Crystal  Case  Functional  Closest H(ads)–Rh(surf) contact [angstrom]
incoming H atom adsorbed on Rh(111) with 6.0 CO per nm² already on the surface  simulation cell of 1.01 nm² in the surface plane  rev-vdW-DF2  1.85